Zn₂Cd₂S₃Se [P3m1, trigonal] | PBEsol | unit-cell parameter a: 3.975 Å | length of lattice vector c: 13.27 Å | density ρ: 4.855 g/cm^3 | mean distance to the closest neighbouring atom: 2.407 Å | shortest Zn nearest-neighbour distance: 2.316 Å | longest Zn bond length in the first coordination shell: 2.397 Å
Ga₆Fe₆Er [Immm, orthorhombic] | PBE | unit-cell parameter a: 5.020 Å | lattice constant b: 8.488 Å | length of lattice vector c: 8.643 Å